We ran DFT-r2SCAN on a neutral Co-on-Rh antisite (next to 6 La and 1 Pt) in La6Rh2CoPt (space group R3) (30-atom cell) and found that its density of states within about 0.4 eV of the Fermi level is 0.726 states/eV per atom.
When Ba-site Rb (10-fold site) in Ba2RhPdGa (space group P4/nmm) (12.5% Rb) is calculated with HISS, the density of states within about 0.4 eV of the Fermi level is 0.377 states/eV per atom.
When Zn-site Cd in Y5AgZn2 (space group Fmmm) (1 in 8) is calculated with r2SCAN+SOC, the density of states within about 0.4 eV of the Fermi level is 1.042 states/eV per atom.
When Zn-site Au in ScPd2Zn3 (space group P6/mmm) (1 in 18) is calculated with DFT-HSE06, the density of states within about 0.4 eV of the Fermi level is 0.443 states/eV per atom.
When Ta2CuPtPd12 (space group I4/mmm) is calculated with r2SCAN+SOC, the density of states within about 0.4 eV of the Fermi level is 0.620 states/eV per atom.
When a neutral B interstitial in TiNbZn4 (space group F-43m) (24-atom cell) is calculated with optB88-vdW, the density of states within about 0.4 eV of the Fermi level is 0.750 states/eV per atom.
When a neutral Pd vacancy (4-fold site) in Y2Pd3CuGa4 (space group P-4m2) (30-atom cell) is calculated with DFT-PBEsol, the density of states within about 0.4 eV of the Fermi level is 0.524 states/eV per atom.
When TaNb2W8 (space group C2/m) is calculated with DFT-HSE06, the density of states within about 0.4 eV of the Fermi level is 0.347 states/eV per atom.
We ran DFT-PBEsol on Ni substituting for Pt (site 4 of 4) in FeCo7Pt8 (space group C2/m) (1 in 24) and found that its density of states within about 0.4 eV of the Fermi level is 1.126 states/eV per atom, its spin polarisation near the Fermi level is -53.34 %, its net spin moment of the cell is 56.28 μB and its largest spin moment on one atom is 2.966 μB.
We ran DFT-r2SCAN on a neutral Y self-interstitial in Y2ZrPd9 (space group P4/mmm) (24-atom cell) and found that its density of states within about 0.4 eV of the Fermi level is 0.199 states/eV per atom.
When ZrRh8Sb2 (space group Immm) is calculated with DFT-HSE06, the density of states within about 0.4 eV of the Fermi level is 0.514 states/eV per atom.
We ran SCAN+rVV10 on Ti6Ag5Au3 (space group Amm2) and found that its density of states within about 0.4 eV of the Fermi level is 0.529 states/eV per atom, its spin polarisation near the Fermi level is 11.98 % and its largest spin moment on one atom is 0.493 μB.
When Hf2Pt3Se5Te5 (space group P1) is calculated with r2SCAN+D3(BJ), the density of states within about 0.4 eV of the Fermi level is 0.284 states/eV per atom.
When GdNi2O4 (space group I41/a) is calculated with DFT-r2SCAN, the density of states within about 0.4 eV of the Fermi level is 0.387 states/eV per atom, the spin polarisation near the Fermi level is -54.00 % and the largest spin moment on one atom is 6.749 μB.
When Cl substituting for P in HfZrAsP (space group P-6m2) (1 in 8) is calculated with DFT-HSE06, the density of states within about 0.4 eV of the Fermi level is 0.262 states/eV per atom.
When Bi substituting for Ge (next to 1 Ge, 2 Ir and 1 Rh) in Ca2IrRhGe4 (space group Amm2) (1 in 16) is calculated with vdW-DF-cx, the density of states within about 0.4 eV of the Fermi level is 0.434 states/eV per atom.